Computed values

Within DFT (r2SCAN), MoVTi₈ (space group P4/n) ((2+2) SL) is found to have a near-Fermi-level density of states (DOS, window half-width ≈ 0.4 eV) of 1.586 states/eV per atom.